rev-vdW-DF2 predicts that Ti(CH3)Cl adsorbed on Al-terminated Al3Ti(110) precovered with 5.7 Al(CH3) per nm² (1.4 nm² cell) (remark: the layer has a lower arrangement that the search missed; the search may have missed a lower arrangement of the layer) has a shortest interfacial Ti–Al bond, adsorbate Ti to surface Al of 2.67 Å, a shortest interfacial C–Al bond, adsorbate C to surface Al of 2.17 Å, a shortest interfacial Cl–Al bond, adsorbate Cl to surface Al of 2.39 Å, an intra-adsorbate Ti–C bond length of 2.25 Å, a r_max(C–H), adsorbate-internal bonds of 1.12 Å and an intra-adsorbate Ti–Cl bond length of 2.53 Å.